First-principles data

Formula & Symmetry & System & Theory & Remark & Result \\
\hline
orthorhombic PbGaO(BO$_3$) & #62 & (001) surface plane, outermost layer O, subsurface Pb, B, 2 O, O and 2 Ga & r2SCAN meta-GGA & - & surface energy 1.06 J/m² \\
orthorhombic TaI$_2$Cl$_2$ & #71 & point defect H$_\text{i}$, Δμ at the growth limit of lowest defect ΔH$_f$ & r2SCAN+rVV10 with HSE06 band edges & - & formation energy with Fermi level in mid gap 1.61 eV \\
Ca3B2N4 & Pnnm & C on N's site, site 4g at 0.08 0.75 0 & r2SCAN with HSE06 band edges & - & transition level above valence band (+1/0) 0.63 eV; transition level below conduction band (+1/0) 2.94 eV; transition level above valence band (0/-1) 1.40 eV; transition level below conduction band (0/-1) 2.17 eV \\
hexagonal La$_3$MnGaS$_7$ & #173 & (11$\bar{2}$0) surface plane, outermost layer La, subsurface LaS$_2$, from the bulk band edges & r2SCAN meta-GGA & - & ionization potential 4.00 eV \\
CaMnP2O7 & P-1, No. 2 & (110) surface plane, top layer 2 O, then Mn, from the bulk band edges & HSE06 hybrid DFT & - & ionization potential 7.68 eV \\
cubic Sr$_6$SnO$_8$ & #225 & (100) surface plane, outermost layer O, subsurface Sr$_4$O$_2$ and, on the other side, outermost layer Sr$_2$SnO$_4$, subsurface O & r2SCAN meta-GGA & - & mean surface energy 0.61 J/m²; filled surface states above valence top 0.37 eV; mean tensile surface stress averaged over directions 1.2 N/m \\
KNaLaNbO5 & P4/nmm & La vacancy, in the growth that favours it most & r2SCAN with HSE06 band edges & - & formation energy with Fermi level in mid gap 2.86 eV \\
cubic calcium fluoride & - & Y$_\text{Ca}$-H$_\text{i}$ associate & PBE0 & the host may rearrange around Y_Ca–H_i(-1) & binding energy (positive if they attract) (Y_Ca(0) + H_i(-1) → Y_Ca–H_i(-1)) 0.62 eV \\
orthorhombic Ba$_2$PdH$_4$ & #62 & point defect Va$_\text{H}^{×}$, 8d (0.18, 0.5, 0.66), H-rich chemical potentials & r2SCAN meta-GGA & - & defect formation energy 1.09 eV \\
zircon-type ZrSiO$_4$ & - & Ti diffusing interstitially, q = +2, unpaired electrons: 2 & r2SCAN meta-GGA & this method missed its lab check & migration barrier (along [0 0 1]) 0.31 eV \\
WSe$_{1.767}$Te$_{0.233}$ & #194 & randomly mixed alloy & HSE06 hybrid DFT & - & calculated band gap 1.51 eV \\
Gd2IrO6 & P212121 & (010) surface, ending in Gd over O, from the bulk band edges & HSE06 hybrid DFT & - & ionization potential 5.23 eV \\